Compound; Space group; Method; Result
LiGaO2; I41/amd; r²SCAN+rVV10; incompressibility 151 GPa
SrRhGe3; I4mm; r2SCAN meta-GGA; formation energy from the elements -0.60 eV per atom
Zr2MoCN2; I4/mmm; r2SCAN meta-GGA; formation energy from the elements -1.22 eV per atom
KOsF6; R-3; HSE06 hybrid DFT; "theoretical minimum direct energy gap 3.80 eV; bandgap calculated with spin–orbit coupling (SOC) 3.35 eV"
MgGeO3; R3c; r2SCAN meta-GGA; net spin moment 0.00 μB per atom
anhydrite (calcium sulphate); #63; HSEsol; net spin moment 0.00 μB per atom
F6K3La; #14; HSE06 hybrid DFT; "theoretical minimum direct energy gap 8.36 eV; bandgap calculated with spin–orbit coupling (SOC) 8.31 eV"
C3NTa3Zr2; #156; r2SCAN meta-GGA; theoretical band-gap energy 0.00 eV